Calculated properties

1. Ga8Bi3Sb5 [Pm, #6]: r2SCAN+rVV10, with independent particles extinction coefficient k of the film at 365 nm 3.24, optical constant n of the film at a wavelength of 365 nm 3.21
2. HfTa2Sb [Cmcm, #63]: GGA-PBEsol net magnetic moment μ 0.00 μB per atom
3. (010)-oriented Hf4TaReTe4 surface [Cmmm, #65]: r2SCAN+rVV10 electron work function 3.83 eV
4. Rh2TeO6 [Pnnm, #58]: r²SCAN density ρ 7.32 g/cc, energy of cohesion 4.35 eV atom⁻¹
5. InGe3Te [R-3m, #166]: r2SCAN+rVV10 calculated energy band gap 0.08 eV
6. BeB2O4 [P-1, #2]: r²SCAN modulus of rigidity (G) 167 GPa, E-modulus 414 GPa
7. Fe4Co3 [I4/mmm, #139]: r²SCAN modulus of rigidity (G) 110 GPa, E-modulus 279 GPa
8. YCo4Sn3Sb9 [R3, #146]: HSE calculated smallest direct gap 0.64 eV
9. TlInSe2 [R-3m, #166]: phonons at Γ and the response to a field (r2SCAN+rVV10) static relative permittivity supplied to AMSET 34.9, effective energy of the polar optical phonons 18 meV
10. LiInSi [P63mc, #186], temperature: 300: r2SCAN+rVV10 r2SCAN-BTE phonon thermal conductivity at 300 K, maximised over all directions 6.79 W/mK, Tr(κL)/3 of the isotopically pure material at 300 K (BTE, r2SCAN functional) 5.34 W/mK, Γ_4ph/Γ_total of heat-carrying phonons (r2SCAN+vdW, 300 K) 13 %, phonon mean free path at 50% cumulative lattice thermal conductivity at 300 K (BTE, r2SCAN) 83.4 nm, a-axis lattice thermal conductivity at 300 K (r2SCAN, phonon BTE) 4.59 W/mK, lattice contribution to the thermal conductivity along b at 300 K (Boltzmann transport, r2SCAN meta-GGA) 4.59 W/mK
11. YRu2Si2 [I4/mmm, #139]: r2SCAN+rVV10 current spin polarisation (positive for majority spin) 0.00 %, root-mean-square Fermi speed ⟨v_F²⟩^(1/2) 5.88 10⁵ m/s, lowest intraband plasma frequency over all polarization directions 4.28 eV, resistivity–mean free path product 13.2 10⁻¹⁶ Ω m², product of bulk resistivity and mean free path along the most favourable axis 9.8 10⁻¹⁶ Ω m², ρλ along the worst axis 16.0 10⁻¹⁶ Ω m²
12. (120)-oriented ZnBe4Te5 surface [I-4, #82]: r2SCAN+rVV10 ionisation energy 5.50 eV